{"compound": "cubic Rb2CrF6", "space_group": "#225", "method": "PBE", "largest atomic spin magnetic moment [Bohr magnetons]": 1.994}
{"compound": "ordered Sb2Se1.5Te1.5", "system": "isolated sheet", "method": "HSE06@PBE", "remark": "doubtful", "ionization potential [eV]": 5.38}